Simulation summary

Q: What does DFT-PBEsol give for SrVAsO6 (space group P312)?
A: The shear modulus (Hill average) is 46.17 GPa, the Young's modulus (Hill average) is 121.8 GPa, the elastic constant C11 is 240.3 GPa, the elastic constant C12 is 126.5 GPa and the elastic constant C13 is 57.71 GPa.

Q: What does SevenNet-0 (machine-learned potential) give for tetragonal Hf₂Zr₂CN₃ (space group P4/mmm)?
A: The shear modulus (Hill average) is 113.7 GPa, the Young's modulus (Hill average) is 296.8 GPa, the elastic constant C11 is 466.1 GPa, the elastic constant C12 is 155.4 GPa, the elastic constant C13 is 142.9 GPa and the elastic constant C33 is 465.7 GPa.

Q: What does PET-MAD-S 1.6 (machine-learned potential) give for tetragonal ordered PtSe₀.₇₅S₀.₂₅ (space group I4̄2m)?
A: The shear modulus (Hill average) is 25.98 GPa, the Young's modulus (Hill average) is 72.34 GPa, the highest zone-centre vibration of the computed cell is 389.4 cm⁻¹, the energy of mixing from PtS and PtSe in the P42/mmc structure is 16.91 meV/atom and the Poisson's ratio (Hill average) is 0.392.

Task: estimate the PET-OMat-S (machine-learned potential) result for Rb4PI (space group R-3m).
Answer: shear modulus (Hill average) 4.46 GPa, Young's modulus (Hill average) 11.38 GPa, elastic constant C11 16.02 GPa, elastic constant C12 7.74 GPa, elastic constant C13 5.09 GPa and elastic constant C33 10.81 GPa

Task: estimate the PET-OMat-S (machine-learned potential) result for rhombohedral RbLaSSe (space group R3m).
Answer: shear modulus (Hill average) 19.82 GPa, Young's modulus (Hill average) 49.66 GPa, elastic constant C11 67.32 GPa, elastic constant C12 21.10 GPa, elastic constant C13 18.71 GPa and elastic constant C33 52.09 GPa

Task: estimate the BEEF-vdW result for trigonal InBiCl₆ (space group P312).
Answer: shear modulus (Hill average) 4.56 GPa, Young's modulus (Hill average) 12.14 GPa, elastic constant C11 29.19 GPa, elastic constant C12 14.32 GPa and elastic constant C13 2.96 GPa

Task: estimate the DFT-PBEsol result for CaMgSi (space group Pnma).
Answer: shear modulus (Hill average) 41.03 GPa, Young's modulus (Hill average) 97.95 GPa, Poisson's ratio (Hill average) 0.194, longitudinal speed of sound in a polycrystal 6.863 km/s, transverse speed of sound in a polycrystal 4.231 km/s and elastic Debye temperature 493.5 K

Task: estimate the PET-OMAD-S (machine-learned potential) result for tetragonal Nb₄Au (space group I4/m).
Answer: shear modulus (Hill average) 48.23 GPa, Young's modulus (Hill average) 131.9 GPa, elastic constant C11 233.6 GPa, elastic constant C12 120.2 GPa, elastic constant C13 146.6 GPa and elastic constant C33 202.8 GPa

Task: estimate the SevenNet-l3i5 (machine-learned potential) result for trigonal CsAg₂ScP₂O₈ (space group P3̄m1).
Answer: shear modulus (Hill average) 35.97 GPa, Young's modulus (Hill average) 92.49 GPa, elastic constant C11 138.9 GPa, elastic constant C12 62.61 GPa, elastic constant C13 47.61 GPa and elastic constant C33 82.51 GPa

Q: What does DFT-PBEsol give for hexagonal Ca₃Mg₃In₂ (space group P6̄2m)?
A: The shear modulus (Hill average) is 13.91 GPa, the Young's modulus (Hill average) is 36.51 GPa, the elastic constant C11 is 50.33 GPa, the elastic constant C12 is 24.02 GPa, the elastic constant C13 is 28.18 GPa and the elastic constant C33 is 34.71 GPa.

Q: What does DFT-PBEsol give for Ag2ZnPbS4 (space group I-4)?
A: The shear modulus (Hill average) is 16.68 GPa, the Young's modulus (Hill average) is 45.98 GPa, the elastic constant C11 is 76.67 GPa, the elastic constant C12 is 58.54 GPa, the elastic constant C13 is 55.80 GPa and the elastic constant C33 is 73.52 GPa.

Q: What does PET-OMat-S (machine-learned potential) give for hexagonal ordered LuNiGe₀.₅Si₀.₅ (space group P6̄m2)?
A: The shear modulus (Hill average) is 55.33 GPa, the Young's modulus (Hill average) is 141.1 GPa, the elastic constant C11 is 215.3 GPa, the elastic constant C12 is 91.88 GPa, the elastic constant C13 is 75.17 GPa and the elastic constant C33 is 103.4 GPa.

Q: What does DFT-PBEsol give for thortveitite-type magnesium pyrophosphate?
A: The shear modulus (Hill average) is 67.32 GPa, the Young's modulus (Hill average) is 171.3 GPa, the Poisson's ratio (Hill average) is 0.273, the longitudinal speed of sound in a polycrystal is 8.271 km/s and the transverse speed of sound in a polycrystal is 4.625 km/s.

Q: What does SevenNet-0 (machine-learned potential) give for tetragonal Ba₂ScO₄ (space group I4/mmm)?
A: The shear modulus (Hill average) is 36.93 GPa, the Young's modulus (Hill average) is 96.91 GPa, the elastic constant C11 is 151.7 GPa, the elastic constant C12 is 46.36 GPa, the elastic constant C13 is 54.99 GPa and the elastic constant C33 is 157.7 GPa.

Q: What does SevenNet-0 (machine-learned potential) give for CaZn3O4 (space group Amm2)?
A: The shear modulus (Hill average) is 22.79 GPa, the Young's modulus (Hill average) is 63.64 GPa, the Poisson's ratio (Hill average) is 0.396, the longitudinal speed of sound in a polycrystal is 5.508 km/s, the transverse speed of sound in a polycrystal is 2.282 km/s and the elastic Debye temperature is 317.2 K.

Q: What does SevenNet-l3i5 (machine-learned potential) give for cubic Ag₃SO₄F (space group P4̄3m)?
A: The shear modulus (Hill average) is 4.80 GPa, the Young's modulus (Hill average) is 14.03 GPa, the elastic constant C11 is 62.29 GPa, the elastic constant C12 is 56.61 GPa, the elastic constant C44 is 6.83 GPa and the Poisson's ratio (Hill average) is 0.460.